crystal; system; method; remark; result
wurtzite-phase Al0.67Sc0.33N(0001) layer between two platinum (111) contacts held at the same potential; 8 cation planes thick, ordered alloy with zigzag chains of the rarer cation, fcc Pt strained to fit the film, single domain, with 1/3 F added for each outermost cation at its top interface, at the bottom electrode; r2SCAN+rVV10; "this method missed its lab check; an interface reacted; includes any change in the interface's bonding"; "n-type Schottky barrier for P away from the electrode relative to P toward it -0.46 eV; effective screening length of the metal–ferroelectric interface -0.020 Å"
2nd TS for Si-O cleavage with H2PO4⁻(aq) as the etching species and the Si(OSiH3)(OH)F-OSiH3 cluster standing in for SiO2; "3 further explicit waters, etchant at 1 mol/L, associative path; at this point: Si-O breaks and H transfer"; ωB97M-V/SMD//B3LYP-D4; -; "WBI(Si–O_leaving) 0.39; intrinsic atomic orbital partial charge on the central silicon atom 1.92 e; q_IAO(leaving O) -0.89 e"
amorphous In-Zn mixed oxide with a molar In-to-Zn ratio of 5:1; "O atom (bonded to 2 In and 2 Zn; 2.97 Å from the defect) at interstitial H (charge -1; as H on metal; nearest metals Zn at 1.7 Å, In at 2.0 Å, Zn at 2.5 Å, Zn at 3.2 Å and In at 3.3 Å)"; r2SCAN; "such values missed their lab check; a learned potential made the glass; usually not the lowest form at this charge"; "¹⁷O quadrupole coupling C_Q (eQV_zz/h) 1.03 MHz; asymmetry parameter η of the electric field gradient tensor 0.53"
Al_2/F-TiN(111) (full F layer on the next N sites); lowest total energy among the structures sampled, no cluster-surface reaction; PBEsol; "the same calculation in r2SCAN+rVV10 missed its lab check; the intact adatom is only metastable; rests on an intact structure that is metastable against reacting with the surface; an idealized termination"; "−E_form per atom of the adsorbed cluster, relative to isolated adatoms (positive = stable) -0.04 eV; ΔE for detaching one adatom to infinite separation on the surface -0.08 eV"
amorphous In-Ga-Zn-O (In:Ga:Zn = 1:1:4); "O atom (bonded to 1 In and 3 Zn; 3.91 Å from the defect) at an O vacancy (charge +2; the missing O was bonded to 1 Ga and 3 Zn; nearest metals Ga at 1.8 Å, Zn at 2.0 Å, Zn at 2.3 Å, Zn at 2.5 Å and Ga at 2.9 Å)"; HSE06 on r2SCAN geometries; "such values missed their lab check; a learned potential made the glass"; ¹⁷O quadrupole coupling C_Q (eQV_zz/h) 2.43 MHz
otherwise H-covered Si(001)-2×1; band of the antisymmetric Ge-H stretch of GeH2 bonded to Ge and Si (one mode per cell) at the reacting site after the step Ge2H6(g) → Ge2H5* + H* (at the two atoms of one dimer (bare Si and bare Si)), 2.4 nm² cell; r2SCAN+rVV10; the product may have lower forms; "mean bond distance of the stretching bonds 1.534 Å; Cartesian force constant of the bonded pair projected onto the bond axis 15.4 eV/Å²"
Rh(CH3)Cl2···Ga(CH3)2Cl product complex formed by gas-phase ligand exchange between RhCl3 and Ga(CH3)3; spin-zero state; ωB97M-V//ωB97X-D3(BJ); "not checked against measurements; a ground state's spin is unsure"; enthalpy at 298 K with respect to the infinitely separated reactants -304.6 kJ/mol
low quartz (SiO2); Hf on the Si site adjacent to Mg on the Si site, charge -1, spin 1/2, about C1 symmetry, nucleus: Si with 4 O at 1.58 to 1.64 Å, 3.32 Å from the atom with the most spin; r2SCAN on HSE06 geometries; "HSE06, which gave the structure, may spread the hole too far; the isotropic part lacks core polarization"; "isotropic hyperfine interaction with the ²⁹Si nucleus 11.5 MHz; axial component b of the ²⁹Si hyperfine tensor (A∥ = a + 2b) -0.90 MHz"
m-ZrO2; Cl on the O site adjacent to Ta on the Zr site, charge +1, spin 1/2, on the O site with 3 Zr at a mean 2.09 Å, about C1 symmetry, nucleus: Ta with 6 O at 2.03 to 2.20 Å and 1 Cl at 2.37 Å, part of the defect and with the most spin; HSE06; "transition-metal guests' couplings missed their lab check; much of the isotropic part may be the PAW potential's error; the PAW potential made test molecules' isotropic parts too large; the orbital term is left out, and may be large; the isotropic part lacks core polarization; in a test radical the isotropic part was over 25% off the all-electron value"; ¹⁸¹Ta isotropic hyperfine constant a -417 MHz
P diffusing along the (11-24)[1-100] STGB of hcp Ru; -; RPBE; the same calculation in r2SCAN missed its lab check; "P_Ru–V_Ru pair migration barrier along [1-100] 1.81 eV; P_Ru–V_Ru pair migration barrier along [22-4-3] 1.33 eV; activation energy for migration of the P interstitial or interstitialcy along [1-100] 2.34 eV; activation energy for migration of the P interstitial or interstitialcy along [22-4-3] 2.08 eV"
amorphous In-Ga mixed oxide with a molar In-to-Ga ratio of 2:1; "In atom (bonded to 6 O; 3.90 Å from the defect) at an O vacancy (charge +2; the missing O was bonded to 3 Ga; nearest metals Ga at 2.2 Å, Ga at 2.5 Å, Ga at 2.6 Å, Ga at 2.8 Å and Ga at 3.1 Å)"; r2SCAN; "not checked against measurements; a learned potential made the glass; the structure isn't a minimum in HSE06; without the cell's charged background, about 0.2 eV higher per unit of positive charge; with the core hole its sign may differ"; "initial-state In 1s core-level shift (CLS) from the mean In binding energy in the defect-free film 0.28 eV; In 1s binding energy shift in the initial-state approximation, relative to the same atom without the defect 0.30 eV"
initially bare Au(100), after adsorbing 8.9 I per nm²; reaction HI(g) → I(surface) + 1/2 H2(g), 1.34 nm² cell; r2SCAN+rVV10; "this method missed its lab check; a rebuilt layer, which a real surface needn't reach"; average reaction energy from zero to this coverage -0.94 eV